Calculations on MnAl$_2$Te$_4$ in Fmm2 (-2.4% biaxial strain parallel to (001)) with DFT (PBEsol) yield a distance from tellurium to the furthest atom in its first coordination sphere of 2.657 Å.
With PBE+D3(BJ), we obtain for AuTeI in P21/c (-1.5% biaxial strain in the (010) plane) a distance from tellurium to the furthest atom in its first coordination sphere of 2.698 Å and a perpendicular strain ε$_⊥$ along the (010) normal of 1.776 %.
With DFT (PBEsol), we obtain for Sn4GeS3Te2 in Cm (+1.5% uniaxial strain along [010]) a distance from tellurium to the furthest atom in its first coordination sphere of 3.206 Å and an average Poisson strain of -0.510 %.
With DFT (PBE), we obtain for LiAuTe in Fddd (uniaxial strain ∥ [010]: -3%) a distance from tellurium to the furthest atom in its first coordination sphere of 2.962 Å and an average Poisson strain of 1.351 %.
With PBE+D3(BJ), we obtain for BiSb$_5$Te$_9$ in Cm (+1.2% biaxial strain parallel to (001)) a distance from tellurium to the furthest atom in its first coordination sphere of 3.216 Å and a perpendicular strain ε$_⊥$ along the (001) normal of -1.299 %.
With r2SCAN meta-GGA, we obtain for PtPdTe$_4$ in P2$_1$/c (uniaxial strain ∥ [001]: +1.2%) a distance from tellurium to the furthest atom in its first coordination sphere of 3.068 Å and an average Poisson strain of -0.467 %.
Calculations on Cd2AsPTe6 in Cm (-0.75% uniaxial strain along [010]) with PBE+D3(BJ) yield a distance from tellurium to the furthest atom in its first coordination sphere of 2.575 Å.
With rev-vdW-DF2, we obtain for Mo4STe7 in Cm (-1% biaxial strain in the (001) plane) a distance from tellurium to the furthest atom in its first coordination sphere of 2.753 Å and a perpendicular strain ε$_⊥$ along the (001) normal of 0.375 %.
Calculations on SnGeSeTe in Pm (-0.8% uniaxial strain along [010]) with rev-vdW-DF2 yield a distance from tellurium to the furthest atom in its first coordination sphere of 3.503 Å and an average Poisson strain of 0.302 %.
With rVV10, we obtain for Ge$_4$SSe$_2$Te in Pm (+1.5% biaxial strain parallel to (001)) a distance from tellurium to the furthest atom in its first coordination sphere of 2.842 Å and a perpendicular strain ε$_⊥$ along the (001) normal of -0.952 %.
Calculations on SnGeTe$_2$ in Pmn2$_1$ (-0.75% biaxial strain parallel to (010)) with rVV10 yield a distance from tellurium to the furthest atom in its first coordination sphere of 3.038 Å and a perpendicular strain ε$_⊥$ along the (010) normal of 0.288 %.
Calculations on InCuOTe in Pmm2 (at a pressure of 0.5 GPa) with DFT (PBEsol) yield a distance from tellurium to the furthest atom in its first coordination sphere of 2.794 Å and a volume strain ε$_V$ of -0.721 %.
With DFT (PBE), we obtain for Hg2ZnTe3 in Imm2 (+1% uniaxial strain along [010]) a distance from tellurium to the furthest atom in its first coordination sphere of 2.887 Å and an average Poisson strain of -0.307 %.
With DFT (PBE), we obtain for Ge$_3$Sc$_2$Se$_3$Te$_3$ in C2/m (at a pressure of 1.5 GPa) a distance from tellurium to the furthest atom in its first coordination sphere of 3.001 Å and a volume strain ε$_V$ of -2.896 %.
Calculations on Td-tungsten(IV) telluride with r2SCAN+D3(BJ) yield a distance from tellurium to the furthest atom in its first coordination sphere of 2.825 Å.
With DFT (PBE), we obtain for Pb$_8$S$_2$Se$_3$Te$_3$ in Pmm2 (uniaxial strain ∥ [001]: -1%) a distance from tellurium to the furthest atom in its first coordination sphere of 3.413 Å and an average Poisson strain of 0.112 %.
Calculations on AgInSeTe in I2$_1$2$_1$2$_1$ (-2.4% biaxial strain parallel to (001)) with DFT (PBE) yield a distance from tellurium to the furthest atom in its first coordination sphere of 2.823 Å and a perpendicular strain ε$_⊥$ along the (001) normal of 3.308 %.
With DFT (PBEsol), we obtain for InGaSTe in Pmn2$_1$ (uniaxial strain ∥ [100]: -3%) a distance from tellurium to the furthest atom in its first coordination sphere of 2.671 Å and an average Poisson strain of 1.253 %.
With DFT (PBE), we obtain for InGaTe$_2$ in I222 (-4.5% biaxial strain parallel to (001)) a distance from tellurium to the furthest atom in its first coordination sphere of 2.830 Å and a perpendicular strain ε$_⊥$ along the (001) normal of 4.998 %.
With PBE+D3(BJ), we obtain for zirconium pentatelluride (ZrTe$_5$) in Cmcm (uniaxial strain ∥ [100]: +1%) a distance from tellurium to the furthest atom in its first coordination sphere of 3.504 Å and an average Poisson strain of -0.191 %.
With DFT (PBE), we obtain for Pb$_6$S$_3$SeTe$_2$ in C2/m (uniaxial strain ∥ [100]: -1.6%) a distance from tellurium to the furthest atom in its first coordination sphere of 3.242 Å and an average Poisson strain of 0.534 %.
With DFT-LDA, we obtain for Zn$_3$CTe in Pmmm (at a pressure of 4 GPa) a distance from tellurium to the furthest atom in its first coordination sphere of 2.659 Å and a volume strain ε$_V$ of -3.910 %.
Calculations on W$_4$Se$_7$Te in Cm (+1.2% biaxial strain parallel to (100)) with PBE+D3(BJ) yield a distance from tellurium to the furthest atom in its first coordination sphere of 2.716 Å and a perpendicular strain ε$_⊥$ along the (100) normal of -0.478 %.
With DFT (PBEsol), we obtain for Pb$_5$Se$_2$Te$_3$ in C2/m (-0.5% biaxial strain parallel to (001)) a distance from tellurium to the furthest atom in its first coordination sphere of 3.250 Å and a perpendicular strain ε$_⊥$ along the (001) normal of 0.311 %.
With DFT (PBE), we obtain for AuFeOTe in Cmme (-1.5% biaxial strain parallel to (001)) a distance from tellurium to the furthest atom in its first coordination sphere of 2.890 Å and a perpendicular strain ε$_⊥$ along the (001) normal of 0.746 %.
Calculations on WMo$_3$Te$_8$ in Pmm2 (uniaxial strain ∥ [100]: -1%) with rev-vdW-DF2 yield a distance from tellurium to the furthest atom in its first coordination sphere of 2.736 Å and an average Poisson strain of 0.205 %.
With r2SCAN+D3(BJ), we obtain for NbPtTe$_4$ in P2/m (at a pressure of 3 GPa) a distance from tellurium to the furthest atom in its first coordination sphere of 2.781 Å and a volume strain ε$_V$ of -6.301 %.
Calculations on W$_3$MoTe$_8$ in Pm (at a pressure of 0.5 GPa) with PBE+D3(BJ) yield a distance from tellurium to the furthest atom in its first coordination sphere of 2.812 Å and a volume strain ε$_V$ of -1.044 %.
Calculations on BiSbGa2Te6 in Pm (-2.25% uniaxial strain along [010]) with PBE+D3(BJ) yield a distance from tellurium to the furthest atom in its first coordination sphere of 3.188 Å and an average Poisson strain of 0.743 %.
Calculations on Pt$_4$S$_3$Se$_3$Te$_2$ in Pm (uniaxial strain ∥ [100]: +4.5%) with PBE+D3(BJ) yield a distance from tellurium to the furthest atom in its first coordination sphere of 2.672 Å and an average Poisson strain of -0.672 %.
With DFT (PBE), we obtain for SnGeSb$_4$Te$_8$ in C2/m (-2.4% biaxial strain parallel to (100)) a distance from tellurium to the furthest atom in its first coordination sphere of 3.353 Å and a perpendicular strain ε$_⊥$ along the (100) normal of 2.551 %.
With DFT (PBEsol), we obtain for a sheet of SrHfTe6 (+4% biaxial strain in its plane) (remark: doubtful) a distance from tellurium to the furthest atom in its first coordination sphere of 3.746 Å.